Computed values

[r2SCAN meta-GGA] Sr(AsF₆)F(11̄0) (P1̄, #2), terminated by F over F and F: E − E_VBM of occupied surface states = 0.79 eV, mean of the two principal surface stresses (tension positive) = 0.1 N/m
[DD-RSH-CAM] trirutile zinc tantalate, native Ta interstitial (Taᵢ): charge-state transition level (5+/+) referenced to the VBM = 4.25 eV, charge-state transition level (5+/+) under the CBM = 1.21 eV, charge-state transition level (+/0) referenced to the VBM = 4.50 eV, charge-state transition level (+/0) under the CBM = 0.96 eV
[r2SCAN+rVV10] NiPSe4 (C2/m): exfoliation energy per unit area = 21.1 meV/Å², energy of exfoliation = 71 meV per atom, interlayer binding energy for an energetically more favourable stacking = 23.0 meV/Å², density of states D(EF) of the free-standing layer = 0.32 per eV per atom, work function W of the 2D sheet = 5.13 eV
[r2SCAN+rVV10 with HSE06 band edges] Ag₃NbS₄ (P4̄3m, #215), F dopant on a S site (FS): number of unpaired electrons (q = +1) = 0.00, number of unpaired electrons (q = 0) = 1, number of unpaired electrons (q = -1) = 0.00
[r2SCAN with HSE06 band edges] rhombohedral perovskite lanthanum aluminate, La-site vacancy (VLa): charge-state transition level (2−/3−) referenced to the VBM = 1.26 eV, charge-state transition level (2−/3−) under the CBM = 4.05 eV
[HSE06 hybrid DFT] Sn₀.₁₁₉Ti₀.₈₈₁O₂ (P4₂/mnm, #136), random solid solution: bandgap calculated with spin–orbit coupling (SOC) = 3.54 eV
[r2SCAN+rVV10 with HSE06 band edges] MgHg₂S₃ (Imm2, #44), Li dopant on a Hg site (LiHg) (remark: further charges may be stable): charge-state transition level (+/−) referenced to the VBM = 0.03 eV, charge-state transition level (+/−) under the CBM = 1.50 eV
[r2SCAN+rVV10 with HSE06 band edges] hexagonal antiperovskite Ba₃SbN, K dopant on a Ba site (KBa): number of unpaired electrons (q = +2) = 1, number of unpaired electrons (q = +1) = 0.00, number of unpaired electrons (q = -1) = 0.00
[r2SCAN+rVV10] EuIn₂P₂(101̄1) (P6₃/mmc, #194), terminated by half a plane of EuIn₂ over In: outward displacement of the outermost In atoms relative to the slab centre = -0.63 Å, outward displacement of the outermost Eu atoms relative to the slab centre = -0.18 Å
[r2SCAN meta-GGA] CuAl0.125Ga0.875Se2 (I-42d), random alloy: ΔEf = -0.6 eV per atom
[r2SCAN with HSE06 band edges] holmium arsenate (I4₁/amd, #141), native Ho interstitial (Hoᵢ): no-phonon line energy for hole trapping by the defect in charge state -1 = 4.26 eV, lattice relaxation energy for hole capture by the -1 charge state = 1.75 eV, average phonon energy ⟨ħω⟩ for hole trapping at a defect of charge -1 = 31 meV, classical hole capture barrier from the configuration coordinate diagram (initial charge -1) = 0.90 eV, peak photon energy emitted if hole capture by the -1 charge state is radiative = 2.51 eV, photoluminescence linewidth at room temperature for recombination of a valence-band hole with the defect in charge state -1 = 0.75 eV
[r2SCAN+rVV10] C12H8N4S4Zn (C2/c), (100) surface, ending in S over CH: outward displacement of the outermost S atoms relative to the slab centre = -0.03 Å
[r2SCAN meta-GGA] titanium(001) (Cmcm, #63), terminated by Ti over Ti: work function φ = 4.0 eV; vs expt.: Ti (P63/mmc): work function = 4.1 eV (photoelectric)
[r2SCAN with HSE06 band edges] LiGaSi₂O₆ clinopyroxene (C2/c, #15), antisite Ga on the Li sublattice (GaLi) (remark: further charges may be stable; The perfect crystal gains by a distortion that a defect or a carrier set off in another calculation, so it is probably unstable at 0 K, and these numbers are for the undistorted form): no-phonon line energy for hole trapping by the defect in charge state +1 = 3.73 eV, lattice relaxation energy for hole capture by the +1 charge state = 1.52 eV, average phonon energy ⟨ħω⟩ for hole trapping at a defect of charge +1 = 64 meV, lower bound on the HR factor for hole capture at charge +1 = 23.8, classical hole capture barrier from the configuration coordinate diagram (initial charge +1) = 0.80 eV, peak photon energy emitted if hole capture by the +1 charge state is radiative = 2.21 eV
[DD-RSH-CAM] calcium hydroxychloride (P6₃mc, #186), antisite O on the Cl sublattice (OCl) (remark: further charges may be stable): charge-state transition level (0/−) referenced to the VBM = 4.35 eV, charge-state transition level (0/−) under the CBM = 4.59 eV
[r2SCAN+rVV10 with HSE06 band edges] Janus SnSeS, F dopant on a Se site (FSe), at the chemical potential limit most favorable to the defect (remark: further charges may be stable): formation energy with the Fermi level at midgap = 0.04 eV
[HSE06 hybrid DFT] HfO2 (Pca21), Sr on Hf's site next to Ta on Hf's site (remark: some electrons of Sr_Hf–Ta_Hf(-5) may be the host's own; Sr_Hf–Ta_Hf(-5) may not be converged): net spin moment at charge -5 = 0 Bohr magnetons
[r2SCAN meta-GGA] κ-alumina(110), terminated by AlO (out of Al₅O₈) over Al₄O₇ (out of Al₅O₈) and Al₆O₈: E − E_VBM of occupied surface states = 0.37 eV, depth of empty surface states below the conduction band minimum = 1.43 eV, mean of the two principal surface stresses (tension positive) = 0.6 N/m
[r2SCAN with HSE06 band edges] Ba2ZnMoO6 (Fm-3m), Ba vacancy (remark: further charges may be stable): number of unpaired electrons (q = +3) = 1, number of unpaired electrons (q = +2) = 0.00, number of unpaired electrons (q = -2) = 0.00
[r2SCAN+rVV10 with HSE06 band edges] Ba₂AsSe₃Br (Pnma, #62), antisite Br on the Se sublattice (BrSe), 8d site (0.21, 0.0, 0.42), growth conditions most favorable to the defect: defect formation energy at the valence band maximum (q = +1) = 0.18 eV, defect formation energy at the valence band maximum (q = 0) = 1.16 eV, defect formation energy at the valence band maximum (q = -1) = 2.60 eV
[r2SCAN meta-GGA] orthorhombic dicobalt phosphide(101), terminated by CoP over Co: magnetic moment within the atomic spheres of the uppermost Co atoms = 1.44 Bohr magnetons
[r2SCAN meta-GGA] silver subfluoride (Ag₂F), (101̄0) surface, terminated by Ag over F: work function φ = 4.9 eV
[r2SCAN with HSE06 band edges] magnesium tin nitride (I4̄2d, #122), antisite N on the Sn sublattice (NSn): photoluminescence linewidth at room temperature for recombination of a valence-band hole with the defect in charge state 0 = 0.43 eV
[r2SCAN with HSE06 band edges] monoclinic gallium oxide, Pb dopant on a Ga site (PbGa), 4i site at (0.34, 0, 0.19): charge-state transition level (0/−) referenced to the VBM = 3.38 eV, charge-state transition level (0/−) under the CBM = 0.80 eV
[r2SCAN with HSE06 band edges] zirconium pyrophosphate (Pnnm, #58), O-site vacancy (VO), 8h position, fractional coordinates 0.2, 0.93, 0.27 (remark: further charges may be stable; The perfect crystal gains by a distortion that a defect or a carrier set off in another calculation, so it is probably unstable at 0 K, and these numbers are for the undistorted form): charge-state transition level (−/2−) referenced to the VBM = 5.87 eV, charge-state transition level (−/2−) under the CBM = 0.20 eV
[r2SCAN+rVV10] Bi₃TeBr₇ (P3m1, #156): computed bandgap in the monolayer limit = 2.55 eV, computed minimum direct band gap of the monolayer = 2.88 eV, computed monolayer bandgap with SOC = 1.60 eV
[r2SCAN meta-GGA] SrMg9Ga3 (C2/m), (021) surface, ending in half a plane of Mg over SrMg4: work function φ = 3.5 eV
[r2SCAN+rVV10 with HSE06 band edges] indium antimonide, antisite In on the Sb sublattice (InSb) (remark: further charges may be stable): number of unpaired electrons (q = 0) = 0.00, number of unpaired electrons (q = -1) = 1
[r2SCAN with HSE06 band edges] ilmenite-type ZnGeO3 (R-3), interstitial H, in the growth that favours it most: defect formation energy at the valence band maximum (q = +1) = -1.97 eV, defect formation energy at the valence band maximum (q = 0) = 2.43 eV
[r2SCAN meta-GGA] Ti2VIr (Ama2), (100) surface, ending in half a plane of Ti over TiVIr: γ_surf = 2.4 J m⁻²
[r2SCAN meta-GGA] magnesium oxide, B dopant on a Mg site (BMg) (remark: some electrons of B_Mg(-2) may be the host's own): charge-state transition level (−/2−) referenced to the VBM = 5.80 eV
[r2SCAN+rVV10 with HSE06 band edges] AgCuGa₂Te₂Se₂ (C2, #5), Mg dopant on a Cu site (MgCu), at the chemical potential limit most favorable to the defect: formation energy with the Fermi level at midgap = 0.52 eV